| Crystal | Symmetry | Case | Functional | out-of-plane strain ε⊥ for the (0001) orientation [%] |
|---|---|---|---|---|
| Ru3SiGe4 | P3m1 | -1.5% biaxial strain in the (0001) plane | r²SCAN | 1.388 |
| CuAlTi2O6 | No. 146 | +1.2% biaxial strain in the (0001) plane | r²SCAN | -0.904 |
| NbW3CrN5 | P3m1 | -1% biaxial strain in the (0001) plane | GGA-PBE | 0.545 |
| YSi2 | P6/mmm | +2% biaxial strain in the (0001) plane | GGA-PBEsol | -1.345 |